{"compound": "zirconium diboride on a gallium antimonide (110) substrate", "method": "r²SCAN", "interfacial energy per unit area (γ_int) [J m-2]": 1.69}